First-principles data

Calculations on Si→C substitution at the Pt2Si(001)/Si(001) junction interface (1.69×10¹⁴ per cm²) with HSE06 (remark: another sort of site lies lower; the contact is strongly strained; a lone dopant may differ; an idealized interface; the same calculation in r2SCAN failed its lab check) yield an energy on the substitutional site in the interior of Si relative to the main interface site of 0.36 eV, a dopant energy on the Si lattice site in the third Si atomic layer from the interface, relative to the primary interface site of 0.00 eV and a substitutional impurity energy on the silicon site in the bulk region of Pt2Si, referenced to the principal interface site of 4.08 eV.
With r2SCAN, we obtain for Tb on CdSe(000-1) a specific interfacial energy of -3.09 J m⁻².